{"compound": "Zr2Se3S3", "space_group": "Pm", "method": "optB86b-vdW", "net magnetization [Bohr magnetons per atom]": 0.00}